{"compound": "YCrO4F", "space_group": "C2/m", "system": "point defect V_O^× (site 1 of 3), 28-atom cell, from the pure elements", "method": "DFT-r2SCAN", "ΔEf [eV]": 3.50}
{"compound": "Hf3FeCo2", "space_group": "P-3m1", "system": "neutral Hf-on-Fe antisite, 36-atom cell, from the pure elements", "method": "DFT-r2SCAN", "ΔEf [eV]": 2.62}
{"compound": "Zr2Ta3WC6", "space_group": "P-3m1", "system": "point defect O_i^×, 36-atom cell, from the pure elements", "method": "r2SCAN+rVV10", "remark": "doubtful: it includes the strain energy of another functional's geometry", "ΔEf [eV]": 0.92}
{"compound": "In3GaAl4N8", "space_group": "P3m1", "system": "neutral N vacancy (site 4 of 8), 48-atom cell, from the pure elements", "method": "DFT-r2SCAN", "ΔEf [eV]": 1.03}
{"compound": "Rb2TlInO4", "space_group": "P2/m", "system": "neutral Rb vacancy (site 2 of 2), 32-atom cell, from the pure elements", "method": "DFT-HSE06", "remark": "doubtful: it includes the strain energy of another functional's geometry", "ΔEf [eV]": 3.14}
{"compound": "Fe3Ir13", "space_group": "Amm2", "system": "point defect Fe_Ir^× (site 3 of 7), 32-atom cell, Ir-rich", "method": "PET-OMat-S (machine-learned potential)", "ΔEf [eV]": 0.07}
{"compound": "ScGa2AlN4", "space_group": "Cmmm", "system": "point defect V_Sc^×, 32-atom cell, from the pure elements", "method": "DFT-r2SCAN", "ΔEf [eV]": 9.00}
{"compound": "CdZn3S4", "space_group": "R3m", "system": "point defect V_S^× (site 1 of 4), 32-atom cell, from the pure elements", "method": "DFT-r2SCAN", "ΔEf [eV]": 4.14}
{"compound": "In7GaAs5Sb3", "space_group": "R3m", "system": "neutral As vacancy (site 3 of 5), 48-atom cell, from the pure elements", "method": "DFT-PBEsol", "remark": "doubtful: it relaxed to a cell whose proportions differ from the given one's by over 8%", "ΔEf [eV]": 2.27}
{"compound": "SrMg8Zn4", "space_group": "C2/m", "system": "point defect Zn_Mg^× (12-fold site), 26-atom cell, from the pure elements", "method": "DFT-r2SCAN", "ΔEf [eV]": -0.08}
{"compound": "In2PSb", "space_group": "P-3m1", "system": "point defect V_P^× (site 1 of 2), 36-atom cell, from the pure elements", "method": "r2SCAN+SOC", "remark": "doubtful", "ΔEf [eV]": 0.89}
{"compound": "Pt2Cu3", "space_group": "C2/m", "system": "neutral B interstitial, 30-atom cell, Pt-rich", "method": "r2SCAN+D3(BJ)-ATM", "ΔEf [eV]": 0.65}
{"compound": "CaZn", "space_group": "Cmcm", "system": "point defect Ca_i^×, 24-atom cell, Ca-rich", "method": "DFT-PBEsol", "ΔEf [eV]": 1.75}
{"compound": "perovskite LiNiH3", "system": "point defect V_H^×, 40-atom cell, from the pure elements", "method": "DFT-HSE06", "remark": "doubtful: it includes the strain energy of another functional's geometry", "ΔEf [eV]": 0.52}
{"compound": "2H-CuGaO2", "space_group": "P63/mmc", "system": "neutral Cu vacancy, 32-atom cell, from the pure elements", "method": "DFT-r2SCAN", "ΔEf [eV]": 1.33}
{"compound": "LaCuAlSi2", "space_group": "I-4m2", "system": "point defect V_Al^×, 25-atom cell, from the pure elements", "method": "r2SCAN+SOC", "remark": "doubtful: it includes the strain energy of another functional's geometry", "ΔEf [eV]": 0.56}
{"compound": "Pt4Cu2Al9", "space_group": "P3m1", "system": "neutral Pt vacancy (site 3 of 4), 45-atom cell, from the pure elements", "method": "rev-vdW-DF2", "remark": "doubtful: it includes the strain energy of another functional's geometry", "ΔEf [eV]": 2.89}
{"compound": "ZrV4W", "space_group": "F-43m", "system": "neutral vanadium-on-zirconium antisite defect, 24-atom cell, from the pure elements", "method": "DFT-r2SCAN", "ΔEf [eV]": 0.07}
{"compound": "Sn7Ge9", "space_group": "P1", "system": "point defect Ge_Sn^× (site 4 of 7), 32-atom cell, Sn-rich", "method": "PET-OMat-S (machine-learned potential)", "ΔEf [eV]": -0.14}
{"compound": "MgRh2PdB", "space_group": "P4/mmm", "system": "point defect Mg_Rh^×, 30-atom cell, from the pure elements", "method": "r2SCAN+SOC", "remark": "doubtful: it includes the strain energy of another functional's geometry", "ΔEf [eV]": -0.51}
{"compound": "BaZnS2O8", "space_group": "P-3", "system": "neutral S vacancy, 36-atom cell, from the pure elements", "method": "r2SCAN+D3(BJ)-ATM", "ΔEf [eV]": 13.86}
{"compound": "Sr2Sb2O2S3", "space_group": "C2/m", "system": "neutral O interstitial, 27-atom cell, from the pure elements", "method": "r2SCAN+rVV10", "ΔEf [eV]": -1.06}
{"compound": "RbKAgP", "space_group": "P21/m", "system": "neutral K-on-Rb antisite, 32-atom supercell, referenced to the pure elements", "method": "DFT-PBEsol", "ΔEf [eV]": -0.05}
{"compound": "molybdic anhydride", "space_group": "P1", "system": "point defect V_Mo^× (site 2 of 4), 32-atom cell, Mo-rich", "method": "DFT-PBEsol", "ΔEf [eV]": 10.62}
{"compound": "In2NP", "space_group": "Pmm2", "system": "point defect In_i^×, 24-atom cell, from the pure elements", "method": "PET-OMat-S (machine-learned potential)", "ΔEf [eV]": 2.61}
{"compound": "BaSrCaFeO6", "space_group": "F-43m", "system": "point defect V_O^×, 30-atom cell, from the pure elements", "method": "DFT-PBEsol", "ΔEf [eV]": -0.09}
{"compound": "AuCuIn2Sn4", "space_group": "P3m1", "system": "neutral Sn vacancy (next to 3 Au and 3 Cu), 32-atom cell, from the pure elements", "method": "r2SCAN+SOC", "remark": "doubtful", "ΔEf [eV]": 1.10}
{"compound": "CdHg4S2Se3", "space_group": "Imm2", "system": "neutral Hg vacancy (site 1 of 4), 30-atom cell, from the pure elements", "method": "DFT-PBEsol", "ΔEf [eV]": 2.39}
{"compound": "Sr5Ca3Si4", "space_group": "Pm", "system": "point defect V_Sr^× (site 1 of 5), 24-atom cell, from the pure elements", "method": "rev-vdW-DF2", "remark": "doubtful: it includes the strain energy of another functional's geometry", "ΔEf [eV]": 2.93}
{"compound": "YCu3Al2", "space_group": "P6/mmm", "system": "point defect Y_Al^×, 54-atom cell, from the pure elements", "method": "rev-vdW-DF2", "remark": "doubtful: it includes the strain energy of another functional's geometry", "ΔEf [eV]": 1.80}
{"compound": "r-BN", "space_group": "R3m", "system": "neutral He interstitial, 50-atom cell, B-rich", "method": "DFT (LDA)", "remark": "doubtful: it includes the strain energy of another functional's geometry", "ΔEf [eV]": 0.85}
{"compound": "ScHfSb", "space_group": "P4/nmm", "system": "neutral Ar interstitial, 24-atom cell, from the pure elements", "method": "r2SCAN+SOC", "ΔEf [eV]": 5.37}